Calculated properties

| Crystal | Symmetry | System | Functional | Remark | Harmonic average of the effective mass of holes over crystal directions [m_e] |
|---|---|---|---|---|---|
| C6N6O3 | P21 | +2.25% biaxial strain in the (001) plane | PBEsol+D3 | doubtful | 4.808 |